Calculated properties

freestanding (0001)-oriented α-Al2O3 (corundum structure, R-3c) film 7 cation layers thick, Sc-doped, 1 Sc for Al per 78 Å² cell, dopants in the topmost cation plane, bare, 2 × 2 lateral supercell, indexing cell 4.8 × 4.8 × 13.0 Å by PBEsol on r2SCAN+rVV10 geometries (remark: the same calculation in r2SCAN+rVV10 missed its lab check) -> segregation energy from the film's middle (negative if favorable) -0.690 eV per Sc